1. ZrCuLiS$_3$ (Cmcm): r²SCAN density 3.90 g/cm³, energy above competing phases 22 meV/atom, cohesive energy 4.70 eV/atom
2. GeTe3I2 (P-3m1), start: r²SCAN: GW (G0W0@r2SCAN) calculated band gap 1.1 eV
3. fischesserite (AuAg$_3$Se$_2$): r²SCAN electronic permittivity 13.34
4. Sn$_7$Rh$_5$ (I4mm): r²SCAN root-mean-square Fermi velocity 4.23 10⁵ m/s
5. ZnPdCl5 (I-4): GGA-PBE density 3.62 g/cm³, energy above competing phases 46 meV/atom, cohesive energy 2.41 eV/atom, states at Fermi level 0.10 per eV per atom
6. TiCuRb$_3$Se$_4$ (P2/c): r²SCAN volume 33 Å³ per atom
7. InSiHSe4 (P2): r2SCAN+rVV10 formation energy -0.4 eV per atom
8. Lu2NbMoC4 (R-3m): r²SCAN formation energy -0.5 eV per atom
9. 1T-silicon ditelluride (P-3m1): phonons alone in PBEsol, at 300 K mean free path of electrons at 300 K 3.4 nm
10. scheelite-type lead(II) molybdate: r²SCAN hole mass in the heaviest direction 3.64 mₑ, holes' distance to the next band at their edge 0.61 eV, electrons' least distance to the next band, among the states near their edge 0.44 eV, holes' least distance to the next band, among the states near their edge 0.20 eV, distance from the electrons' edge to the other spin's 0.00 eV, distance from the holes' edge to the other spin's 0.00 eV
11. Al$_2$FeLi (P4/mmm): a calculation of the electrons' pair interaction (RPA screening on LDA's bands, with Morel-Anderson retardation) Coulomb repulsion μ* for phonons of 25 meV 0.10
12. BiPb$_3$ScTh$_3$ (R3m): linear response in PBEsol electron-phonon coupling λ 0.13
13. antifluorite diiridium phosphide: r²SCAN phonon-limited resistivity at 300 K along the best direction in r2SCAN 3.83 μΩ cm
14. CsH (caesium hydride) (P-6m2): r2SCAN+rVV10 calculated band gap 3.1 eV [measured: CsH (Fm-3m): band gap = 4.4 eV (at zero pressure)]
15. Na3TmTl4 (I-4m2): r²SCAN density 8.52 g/cm³, states at Fermi level 0.397 per eV per atom
16. MoP (P63/mmc): linear response in PBEsol electron-phonon coupling λ 0.46